DFT results

Compound & Symmetry & System & Functional & Remark & Result \\
\hline
diphosphorus trisulfide & P$\bar{1}$, #2 & nanosheet, 1 layer & PET-MAD-S 1.6+D3(BJ) (machine-learned potential) & - & formation energy from the elements -0.17 eV per atom \\
ordered In$_{0.5}$Ga$_{0.5}$Te & R$\bar{3}$m, #166 & - & DFT (PBE) & - & formation energy from the elements -0.28 eV per atom \\
gold & - & thin film exposing the (111) face, about 12 Å thick, with Pt for the outermost Au & DFT-LDA & - & WF 6.24 eV \\
PdAu$_3$ & I4/mmm, #139 & (100) surface plane, 8.1 Å film & r2SCAN meta-GGA & doubtful: it includes the strain energy of another functional's geometry & γ$_{surf}$ 1.19 J/m^2 \\
ScCd$_3$ & - & thin film exposing the (0001) face, about 10 Å thick & DFT (PBEsol) & - & WF 4.01 eV \\
VPtSi & - & thin film exposing the (110) face, about 8 Å thick (on the ordered crystal's own axes), with Zr for the outermost Si & DFT (PBEsol) & - & electronic DOS in a window of about ±0.2 eV centered on the Fermi energy 0.673 states/eV per atom; spin polarisation near the Fermi level 41.75 %; largest local spin magnetic moment μ$_{spin}$ 1.491 μB \\
ordered Hf$_{0.75}$Zr$_{0.125}$Ti$_{0.125}$N & Fm$\bar{3}$m, #225 & - & PET-OMat-S (machine-learned potential) & - & G$_{Hill}$ 137.5 GPa; Hill Young's modulus E$_H$ 348.8 GPa; highest zone-center phonon frequency of the computed cell 524.8 cm^-1; enthalpy of mixing ΔH$_{mix}$ from the Pm$\bar{3}$m end members Hf$_3$ZrN$_4$ and Hf$_3$TiN$_4$ -0.440 meV/atom; Poisson's ratio (Hill) 0.269; longitudinal wave velocity of the polycrystalline aggregate 6.032 km/s \\
RhPd & P4/mmm, #123 & (110) surface plane, 7.7 Å film & DFT (PBE) & doubtful: it includes the strain energy of another functional's geometry & γ$_{surf}$ 2.00 J/m^2 \\
orthorhombic nickel monogermanide & Pnma, #62 & (100) surface plane, 5.4 Å film & DFT (PBE) & - & γ$_{surf}$ 1.56 J/m^2 \\
PtSeTe & P3m1, #156 & (11$\bar{2}$0) surface plane, 5.9 Å film & PET-OMat-S (machine-learned potential) & - & γ$_{surf}$ 0.66 J/m^2 \\
ordered Sn$_{0.5}$Si$_{0.5}$C & I$\bar{4}$2d, #122 & (110) surface plane, 5.0 Å film & DFT (PBE) & - & γ$_{surf}$ 2.01 J/m^2 \\
GeSi5N8 & Pm & - & r2SCAN meta-GGA & - & calculated largest energy gap near the Fermi level 4.514 eV; calculated gap between the highest occupied and lowest unoccupied levels 4.514 eV \\